First-principles data

Within r2SCAN+rVV10, a cluster of 5 In atoms on the bare GaAs(110) surface (most stable structure that is 3D or stands on the surface) is found to have a shortest In-In distance within the cluster of 2.89 Å, a shortest distance to a surface Ga atom of 2.72 Å, a net Bader charge on the cluster of 1.28 e, a net Hirshfeld spin moment on the cluster of 0.5 μB and an adhesion energy against the free cluster frozen in this shape (positive if bound) of 6.06 eV.